First-principles data

Q: What does r2SCAN give for barium indium tin oxide (Ba3InSn2O9) (P-3m1, trigonal)?
A: The DOS at E_F with SOC is 0.44 per eV per atom.